Calculated properties

bare, unpassivated (101) surface of the anatase polymorph of TiO$_2$, surface Ti atom (bonded to 5 O, and to I of the adsorbate; 0.8 Å below the adsorbate-free surface's top heavy atom; one of 2 alike) beside intact adsorbed SiH2I2, adsorption density 0.86 nm⁻²
functional: r²SCAN on r²SCAN+rVV10 geometries
remark: at best metastable, as a reacted form is lower
initial-state Bader charge of Ti (no core hole): 2.25 e
Bader charge of Ti with the core hole (hole charge included): 2.05 e